reaction Mo(C6H6)(CO)3* + O* → Mo(CO)3* + cyclo[CH(O)CHCHCHCHCH]* on Mo(110); harmonic transition-state theory on optB88-vdW//rev-vdW-DF2 (remark: the same calculation in rev-vdW-DF2 missed its lab check on barriers; only an estimate, as no saddle converged); log10 of the forward rate constant in s⁻¹ (200 °C, per site at unit coverages): -21.8; log10 of the forward rate constant in s⁻¹ (300 °C, per site at unit coverages): -15.7; log10 of the forward rate constant in s⁻¹ (400 °C, per site at unit coverages): -11.4; log10 of the backward rate constant in s⁻¹ (300 °C, per site at unit coverages): -5.2
reaction dmbd* → CH3C(CH)C(CH2)CH3* + H* on Ru(10-15), dmbd: 2,3-dimethylbutadiene; harmonic transition-state theory on RPBE//rev-vdW-DF2; log10 of the forward rate constant in s⁻¹ (200 °C): 5.3; log10 of the forward rate constant in s⁻¹ (300 °C): 6.7; log10 of the forward rate constant in s⁻¹ (400 °C): 7.7; log10 of the backward rate constant in s⁻¹ (300 °C, per site at unit coverages): 9.4; log10 of the reaction probability per collision from the gas (300 °C): 0.0
F-transfer step from adsorbed CH$_3$F to the Rh(111) surface, CH$_3$F* → CH$_3$* + F*; harmonic transition-state theory on r²SCAN+rVV10//rev-vdW-DF2 (remark: the same calculation in rev-vdW-DF2 missed its lab check on barriers; only an estimate, as no saddle converged; the slab's lower magnetic state isn't used); log10 of the forward rate constant in s⁻¹ (200 °C): 2.8; log10 of the forward rate constant in s⁻¹ (300 °C): 4.3; log10 of the forward rate constant in s⁻¹ (400 °C): 5.3; log10 of the backward rate constant in s⁻¹ (300 °C, per site at unit coverages): -1.5; log10 of the reaction probability per collision from the gas (300 °C): -7.1